When Ga5P2AsSb2 (I-4m2) is calculated with GAM, the enthalpy of formation is -0.21 eV atom⁻¹.